Computed values

crystal  space group  system  theory  remark  result
CeIrSn$_3$  I4mm  -  HISS  -  magnetic moment 0.20 μB/atom
BiBr$_6$CsGe  P312  -  PBEsol  -  electron effective mass 0.62 m_e
AgAu$_8$  I4/mmm  -  r2SCAN  -  density of states within about 0.2 eV of the Fermi level 0.237 states/eV per atom
Pt3Zn2Sn  P-3m1  on the lattice of Co3Zn2Sn  PBEsol  -  density of states within about 0.2 eV of the Fermi level 0.330 states/eV per atom
RhFe7  Fm-3m  -  WC  -  magnetic moment 2.38 μB/atom
B20 CoSi  P213  +3% biaxial strain in the (110) plane  PBEsol  -  volume 11.0 Å³/atom
ordered In$_{0.5}$Ga$_{0.5}$BAs$_2$  P1  ε$_{biax}$ = -0.75% in the (001) plane  PBEsol  doubtful: the gap is so narrow that the bands may be crossed or inverted  calculated band gap 0.13 eV
inverse Heusler Fe2CoSi  F-43m  +1% biaxial strain in the (001) plane  PBEsol  -  orbital moment of the most magnetic element 0.031 μB; energy relative to the unstrained cell 1.681 meV/atom; mean in-plane stress, positive in tension 2.578 GPa
Cl$_4$Hf  P2/c  ε$_{biax}$ = -2% in the (001) plane  SCAN  -  electron effective mass 2.43 m_e
NbTa$_8$V$_5$  Pm  -  MACE-MPA-0 (machine-learned potential)  -  volume 16.5 Å³/atom
Ag$_3$BiSe$_4$  Fmm2  -  WC  -  density of states within about 0.4 eV of the Fermi level 0.600 states/eV per atom
Al$_2$Nb$_2$TaW$_3$  C2  -  r2SCAN  -  volume 16.3 Å³/atom
Br$_6$KV  F$\bar{4}$3m  -  HSE06  -  calculated band gap 1.29 eV
BaBiHgK  F$\bar{4}$3m  -  PBEsol  -  lowest optical phonon at the zone centre (negative if imaginary) 38.04 cm⁻¹; birefringence (extraordinary less ordinary index) 0.000
Ba3Au2Zn2P4  P-3m1  -  v2-sregTM  -  density of states within about 0.4 eV of the Fermi level 0.182 states/eV per atom
Au$_5$Cu$_4$Pd  Cmmm  -  HSE06  -  density of states within about 0.2 eV of the Fermi level 0.204 states/eV per atom
CdPb$_3$Se$_4$  P4/mmm  -  r2SCAN  -  lattice constant a 4.314 Å; lattice constant c 12.04 Å; density 7.777 g/cm³; mean distance to the nearest neighbour 2.914 Å; shortest distance from Cd to its first shell of neighbours 2.816 Å; longest distance from Cd to its first shell of neighbours 3.051 Å
LaSO  Cmce  +1.2% shear strain between [100] and [001]  PBEsol  -  lowest optical phonon at the zone centre (negative if imaginary) 66.86 cm⁻¹; mean electronic relative permittivity 6.072; long-wavelength refractive index (mean over directions) 2.464
CoGa$_2$Ir  P4/mmm  -  r2SCAN  -  density of states within about 0.2 eV of the Fermi level 0.286 states/eV per atom; mean Fermi velocity 6.049 10⁵ m/s; spin polarisation near the Fermi level 23.61 %; largest spin moment on one atom 0.807 μB
ordered Zn$_{0.5}$Cd$_{0.5}$S$_{0.5}$Se$_{0.25}$Te$_{0.25}$  C2  -  GAM  -  volume 27.3 Å³/atom
GeO$_3$Ti  Amm2  -  LDA  doubtful: it includes the strain energy of another functional's geometry  formation energy -2.46 eV/atom
FeHfMnSi$_2$  I$\bar{4}$m2  -  r2SCAN  doubtful  formation energy -0.55 eV/atom
ordered CaBiO$_2$I$_{0.25}$Br$_{0.75}$  Cm  under biaxial strain of -1.5% in the (010) plane, other dimensions fixed  PBEsol  -  hole mass (harmonic mean over directions) 1.603 m_e; energy relative to the unstrained cell 3.551 meV/atom; mean in-plane stress, positive in tension -1.718 GPa
C4H5N3O5  P-1  -  rVV10  -  calculated smallest direct gap 2.478 eV
Au$_2$HgSSiTe$_3$  Cm  -  PBE0-1/3  -  calculated band gap 1.92 eV
TiTaSi  I4/mmm  -  PET-OMAD-S (machine-learned potential)  without LO-TO splitting  highest zone-center phonon 377 cm-1
Br$_3$CsPb  R$\bar{3}$c  -  LDA  doubtful: it includes the strain energy of another functional's geometry  formation energy -1.51 eV/atom
ordered Pd$_4$Te$_{0.5}$S$_{0.5}$  P$\bar{4}$  -  HSE06  -  volume 15.9 Å³/atom
CoMoSi  P4/nmm  -  LDA  doubtful: it includes the strain energy of another functional's geometry  formation energy -0.47 eV/atom
Se  C222$_1$  +1% [100] uniaxial strain  rev-vdW-DF2  -  longest distance from Se to its first shell of neighbours 2.519 Å; mean transverse strain 0.015 %
Cd$_6$O$_8$Sn  Fm$\bar{3}$m  at 2 GPa  HSE06  -  volume 13.6 Å³/atom
ordered Cd$_{0.5}$Hg$_{0.5}$S  P4/mmm  -  PBEsol  -  density of states within about 0.2 eV of the Fermi level 0.272 states/eV per atom; mean Fermi velocity 5.367 10⁵ m/s; shear modulus (Hill average) 28.68 GPa; Young's modulus (Hill average) 77.16 GPa; elastic constant C11 122.1 GPa; elastic constant C12 64.26 GPa